Calculated properties

PBEsol predicts that a rhenium dopant on a ruthenium site in AlRu [Pm$\bar{3}$m, No. 221] (remark: it's magnetic in only some functionals) has a μ_Re of the defect atom (local, > 0 if aligned with the cell moment) of 0.00 Bohr magnetons.

rev-vdW-DF2 gives Co(CO)$_{3}$(NO) on Si-terminated CoSi$_{2}$(111) with 2.7 Co atoms per nm² preadsorbed (1.12 nm² cell) (remark: an adsorbed state may be short-lived; it may split as it lands) a net adsorbate charge (Bader partitioning of the electron density) of -0.89 e, an adsorption-induced work function change of 0.56 eV and a highest-frequency harmonic mode of the adsorbate of 2041 cm^-1.

r²SCAN+rVV10//rev-vdW-DF2 predicts that Co(acac)3 adsorbed on Co/Si-terminated CoSi(100) (acac: acetylacetonate) (remark: the same calculation in rev-vdW-DF2 missed its lab check; the slab's lower magnetic state isn't used) has a binding energy to the surface (negative if bound) of -2.54 eV and a ΔE$_{f}$ [Co(s), CH$_{4}$(g), H$_{2}$O(g), H$_{2}$(g) reference] of 15.14 eV.

LC-ωPBE-D3(BJ)/SMD//B3LYP-D4 predicts that the aqueous cleavage of the Ge-Ge bond of Ge(GeH3)(OH)2-GeH3 (a cluster model of germanium) by H3PO4 (3 further explicit waters, etchant at 1 mol/L, an alternative to the lowest path found, direct path with no adduct) (remark: this method missed its lab check; ωB97M-V's barriers for Ge and SiGe are far above those from measured etch rates) has an activation free energy at 25 °C (largest rise from the reactants or any earlier minimum) of 157.3 kJ mol⁻¹.